vdW-DF2 run on TiNi7 in P-6m2, No. 187 (remark: doubtful: it includes the strain energy of another functional's geometry) finished: heat of formation = -0.12 eV/atom
PBEsol run on Zn4SnGeO8 in C2/m, No. 12 finished: heat of formation = -1.61 eV/atom
r2SCAN run on CrCu5 in C2/m, No. 12 finished: heat of formation = 0.11 eV/atom
BEEF-vdW run on Ag3In2 in Fddd (remark: doubtful: it includes the strain energy of another functional's geometry) finished: heat of formation = 0.06 eV/atom
LDA run on AgCu8 in I4/mmm, No. 139 (remark: doubtful: it includes the strain energy of another functional's geometry) finished: heat of formation = 0.07 eV/atom
LDA run on KScTe2 in P63/mmc finished: heat of formation = -1.34 eV/atom
HSE06 run on YLuTa2O8 in I-4, No. 82 finished: heat of formation = -3.40 eV/atom
PBEsol run on ZnAuAg3 in Cm, No. 8 finished: heat of formation = -0.06 eV/atom